Within DD-PBE0 on HSE06 geometries, a missing gallium atom next to substitutional manganese on the gallium site in wurtzite gallium nitride [P63mc] (charge 0, spin 5/2, about Cs symmetry, nucleus: Ga with 4 N at 1.95 Å, 3.19 Å from the atom with the most spin, mean of 2 alike) (remark: may be spin-contaminated; the isotropic part lacks core polarization) is found to have a ⁶⁹Ga isotropic hyperfine coupling of 8.63 MHz and an anisotropic part (A∥ − a_iso)/2 of the ⁶⁹Ga hyperfine interaction of 0.62 MHz. Within DD-PBE0 on HSE06 geometries, substitutional vanadium on the gallium site in beta-gallium oxide (charge +1, spin 1/2, on the Ga site with 6 O at a mean 2.00 Å, about Cs symmetry, nucleus: Ga with 6 O at 1.92 to 2.15 Å, 3.15 Å from the atom with the most spin, mean of 2 alike) (remark: the isotropic part lacks core polarization) is found to have a ⁶⁹Ga isotropic hyperfine coupling of 5.22 MHz and an anisotropic part (A∥ − a_iso)/2 of the ⁶⁹Ga hyperfine interaction of 0.59 MHz.